DFT results

Ni5PdB2 [Immm, No. 71] by DFT-r2SCAN -> formation enthalpy -0.1 eV/atom